DFT results

Within r²SCAN, monoclinic Ba2AuIn (space group P2_1/m) is found to have a wavelength (dip in reflectance) of 420 nm and a reflectance (dip in reflectance) of 31 %.

Within r²SCAN, orthorhombic Cu6Zn5Si (space group Cmmm) is found to have a wavelength (dip in reflectance) of 550 nm and a reflectance (dip in reflectance) of 56 %.

monoclinic Co3RhTe8 (space group C2/m) was studied in r²SCAN+rVV10, where its wavelength (dip in reflectance) equals 740 nm and its reflectance (dip in reflectance) equals 49 %.

Within r²SCAN, tetragonal Ba2Zn4Ga3Si (space group P-4m2) is found to have a wavelength (dip in reflectance) of 540 nm and a reflectance (dip in reflectance) of 51 %.

tetragonal SrScAu (space group P4/nmm) was studied in r²SCAN, where its wavelength (dip in reflectance) equals 510 nm and its reflectance (dip in reflectance) equals 43 %.

Within r²SCAN, orthorhombic Ba2PdSi3 (space group Fmmm) is found to have a wavelength (dip in reflectance) of 520 nm and a reflectance (dip in reflectance) of 29 %.

Within r²SCAN, orthorhombic CaNi5In7 (space group Imm2) is found to have a wavelength (dip in reflectance) of 510 nm and a reflectance (dip in reflectance) of 50 %.

monoclinic Ag3Sc2SnSe6 (space group C2/m) was studied in r²SCAN, where its wavelength (dip in reflectance) equals 650 nm and its reflectance (dip in reflectance) equals 30 %.